When a neutral interstitial H atom (Hᵢ) in Zr₄GeSi (space group P4/mcc) (24-atom supercell, elemental reference states) is calculated with PET-OMat-S (machine-learned potential), the defect formation enthalpy ΔHf is -0.79 eV.